First-principles data

Q: What does optB88-vdW//r2SCAN+rVV10 give for the reaction Ru(dmbd)(CO)3 → RuC9H10O3(NH2)* (in which the surface's Si-N bond parts, with what it took from the surface in brackets; Ru(dmbd)(CO)3 = tricarbonyl(2,3-dimethylbutadiene)ruthenium) at a full inhibitor layer of acetylacetone (enol) (bound by Hacac + NH2* → C5H7O2* + NH3; 3.4 per nm²), less one molecule per cell, on a-Si3N4 with 4.3 NH2/nm² and 4.3 NH/nm² (supercell area of 1.16 nm²) (remark: not checked against measurements; its edge-sharing tetrahedra may be unusually reactive; one patch of a glass that a learned potential made; the slab has a lower form)?
A: The apparent barrier (transition state vs. separated reactants) is 0.75 eV, the ΔE‡ (from the adsorbed state) is 1.83 eV, the change in transition-state energy on inhibition, inhibited minus uninhibited, most favourable site on each surface is -0.10 eV and the reaction energy from the separated reactants to the adsorbed products is 0.34 eV.

Task: estimate the optB88-vdW//r2SCAN+rVV10 result for the reaction O-H* + MoCl5 → O-MoCl4* + HCl at a full inhibitor layer of (dimethylamino)trimethylsilane (bound by SiMe3(NMe2) + H* → SiC3H9* + C2H7N; 2.7 per nm²), less one molecule per cell, on amorphous WO3 with 4.1 OH per nm² (a model of tungsten's native oxide) (1.46 nm² cell) (remark: not checked against measurements; from a constrained structure, not a true saddle; may be too low, as electrons probably enter the slab's coarsely sampled conduction band; one patch of a glass that a learned potential made).
Answer: apparent barrier (transition state vs. separated reactants) 0.51 eV, ΔE‡ (from the adsorbed state) 1.51 eV and change in transition-state energy on inhibition, inhibited minus uninhibited, most favourable site on each surface 0.89 eV